DFT results

Q: What does DFT-PBEsol give for BaPdSiGe2 (I4mm, #107)?
A: The density of states N(E) averaged over approximately EF ± 0.2 eV is 0.379 states/eV per atom, the polycrystalline shear modulus in the Voigt-Reuss-Hill approximation is 44.60 GPa, the E_VRH is 113.7 GPa, the C11 is 135.8 GPa, the C12 is 55.09 GPa and the C13 is 60.72 GPa.